Computed values

Formula; Space group; System; lab value; Functional; Result
SnMn2MgO6; R3; -; -; r2SCAN+U; "mass per unit volume 5.35 g/cm³; ΔE vs. competing phases 53 meV/atom"
Zn5Rb2As4; Cmcm; -; -; r2SCAN+rVV10; "mass per unit volume 5.55 g/cm³; ΔE vs. competing phases -7 meV/atom; E_coh 2.47 eV/atom"
VCr2C2; Cmcm; -; -; r²SCAN; "mass per unit volume 6.17 g/cm³; ΔE vs. competing phases 78 meV/atom; E_coh 5.53 eV/atom; electronic DOS g(EF) 0.59 per eV per atom"
CdMgGe2P4; I-4; -; -; r2SCAN+rVV10; "mass per unit volume 3.83 g/cm³; ΔE vs. competing phases 5 meV/atom; E_coh 3.46 eV/atom"
B2CS; R3m; -; -; r2SCAN+rVV10; "mass per unit volume 2.47 g/cm³; ΔE vs. competing phases 206 meV/atom; E_coh 5.95 eV/atom"
HgCu18Sr17P18; P-3m1; -; -; HSE06; "mass per unit volume 5.03 g/cm³; ΔE vs. competing phases 25 meV/atom"
IrKS2; R-3m; -; -; r²SCAN; "mass per unit volume 6.14 g/cm³; ΔE vs. competing phases -48 meV/atom; E_coh 4.35 eV/atom"
Al4CO4; Cmc21; -; -; r2SCAN+rVV10; "mass per unit volume 2.76 g/cm³; ΔE vs. competing phases 27 meV/atom; E_coh 6.32 eV/atom"
Ti2Pb3O7; I4/mmm; -; -; vdW-DF-cx; "mass per unit volume 8.70 g/cm³; ΔE vs. competing phases 38 meV/atom"
CuRh3Sc4; Im-3m; -; -; r²SCAN; "mass per unit volume 6.88 g/cm³; ΔE vs. competing phases 19 meV/atom; E_coh 5.39 eV/atom; electronic DOS g(EF) 0.50 per eV per atom"
AlB2-type VB2; P6/mmm; -; density 5.1 g/cm³ (hexagonal, theoretical density), cohesive energy 438.2 kcal/mol (derived from formation enthalpy at 298 K); r²SCAN; "mass per unit volume 5.18 g/cm³; E_coh 6.46 eV/atom; electronic DOS g(EF) 0.394 per eV per atom"
NaBi5Nb4O18; Cm; -; -; r2SCAN+rVV10; "mass per unit volume 7.72 g/cm³; ΔE vs. competing phases -9 meV/atom; E_coh 5.56 eV/atom"
V26Nb13C26O; R3; non-spin-polarized; -; r²SCAN; "mass per unit volume 6.49 g/cm³; E_coh 6.75 eV/atom; electronic DOS g(EF) 0.498 per eV per atom"
weberite-type TaDy3O7; C2221; -; -; r²SCAN; "mass per unit volume 8.87 g/cm³; ΔE vs. competing phases -12 meV/atom"
Bi4SiTe7; P-3m1; -; -; r2SCAN+rVV10; "mass per unit volume 7.31 g/cm³; ΔE vs. competing phases 77 meV/atom; E_coh 2.86 eV/atom"
CuAu-ordered AlInAs2; -; -; -; r2SCAN+rVV10; "mass per unit volume 4.80 g/cm³; ΔE vs. competing phases 12 meV/atom; E_coh 3.60 eV/atom"
Ti6C5; C2/m; -; -; r²SCAN; "mass per unit volume 4.72 g/cm³; E_coh 7.00 eV/atom; electronic DOS g(EF) 0.268 per eV per atom"
Fe3Ni8; C2/m; -; -; r²SCAN; "mass per unit volume 8.85 g/cm³; ΔE vs. competing phases 33 meV/atom; E_coh 4.75 eV/atom; electronic DOS g(EF) 0.81 per eV per atom"
Li5SbO5; C2/m; -; -; r2SCAN+rVV10; "mass per unit volume 3.73 g/cm³; ΔE vs. competing phases -13 meV/atom; E_coh 4.36 eV/atom"
CuGePS; Pca21; -; -; r2SCAN+rVV10; "mass per unit volume 4.46 g/cm³; ΔE vs. competing phases 8 meV/atom; E_coh 3.99 eV/atom"
VNb3C4; Cmmm; -; -; r²SCAN; "mass per unit volume 7.27 g/cm³; ΔE vs. competing phases 62 meV/atom; E_coh 7.38 eV/atom; electronic DOS g(EF) 0.36 per eV per atom"
Zr2Ge; I4/mcm; -; -; BEEF-vdW; "mass per unit volume 6.99 g/cm³; ΔE vs. competing phases -22 meV/atom; electronic DOS g(EF) 0.50 per eV per atom"
Au4Yb; I4/m; -; -; r2SCAN+rVV10; "mass per unit volume 17.13 g/cm³; ΔE vs. competing phases -6 meV/atom; electronic DOS g(EF) 0.98 per eV per atom"
Al2CaO4-II; -; -; density 2.98 g/cm³; r²SCAN; "mass per unit volume 3.00 g/cm³; ΔE vs. competing phases 10 meV/atom; E_coh 6.26 eV/atom"
AlLaSr; P63/mmc; -; -; r²SCAN; "mass per unit volume 4.28 g/cm³; ΔE vs. competing phases 72 meV/atom; E_coh 3.34 eV/atom; electronic DOS g(EF) 0.23 per eV per atom"
OsZnO4; Cmmm; -; -; r²SCAN; "mass per unit volume 8.22 g/cm³; ΔE vs. competing phases 14 meV/atom; E_coh 4.74 eV/atom"
Y2C3N6; C2/m; -; -; r²SCAN; "mass per unit volume 3.53 g/cm³; ΔE vs. competing phases -217 meV/atom; E_coh 6.37 eV/atom"
Nb3TiC3; Pm-3m; -; -; r²SCAN; "mass per unit volume 7.02 g/cm³; ΔE vs. competing phases 170 meV/atom; E_coh 7.27 eV/atom; electronic DOS g(EF) 0.84 per eV per atom"
Co4CaCsP4; P4/mmm; -; -; GGA-PBEsol; "mass per unit volume 5.28 g/cm³; ΔE vs. competing phases 29 meV/atom; electronic DOS g(EF) 0.74 per eV per atom"
Nb3Ti; P4/mmm; -; -; r²SCAN; "mass per unit volume 7.62 g/cm³; ΔE vs. competing phases 38 meV/atom; E_coh 5.96 eV/atom; electronic DOS g(EF) 1.31 per eV per atom"
Bi4Te5S; R-3m; -; -; r2SCAN+rVV10; "mass per unit volume 7.48 g/cm³; ΔE vs. competing phases 1 meV/atom; E_coh 2.88 eV/atom"
RhSrSi2; P21/m; -; -; r²SCAN; "mass per unit volume 5.31 g/cm³; ΔE vs. competing phases 18 meV/atom; E_coh 4.90 eV/atom; electronic DOS g(EF) 0.35 per eV per atom"